When a Be(Si) center in 3C-silicon carbide [F-43m] (3C polytype, charge 0, spin 1, about C2v symmetry, nucleus: Si with 4 C at 1.87 to 1.90 Å, 1.87 Å from the atom with the most spin, mean of 4 alike) is calculated with HSE, the Voronoi atomic spin population ρ is 0.004 electrons, the net s-electron spin within the atom's projector augmented-wave sphere is -0.003 electrons, the site-projected net spin of p character (PAW sphere) is -0.004 electrons and the d contribution to the site's PAW-sphere spin magnetisation is 0.008 electrons.